| Compound | Case | Functional | Remark | Result |
|---|---|---|---|---|
| dissociation of adsorbed CC(O)CO into adsorbed CC(C)O and O on Mo(111) | - | RPBE//rev-vdW-DF2 | not checked against measurements | reaction energy for separately adsorbed reactants and products -0.70 eV |
| formation of NO* and N* from N2O* on the Ru(0001) slab with EtCp preadsorbed at a surface density of 1.9 nm⁻² | 1.59 nm² cell | optB88-vdW//rev-vdW-DF2 | not checked against measurements | reaction energy for separately adsorbed reactants and products -1.90 eV |
| methylated amorphous SiO2 with 2.8 Si-CH3/nm² and 1.4 OH/nm² (model of SiOCH) | reaction O-H* + MoOCl4 → O-MoOCl3* + HCl, 1.45 nm² cell | HSE06-D3(BJ)//r2SCAN+rVV10 | not checked against measurements; one patch of a glass that a learned potential made; the slab may have a lower form | energy change of reaction from isolated reactants to adsorbed products -0.60 eV; ΔE, separated reactants → separated products -0.42 eV; gaseous product desorption energy 0.18 eV |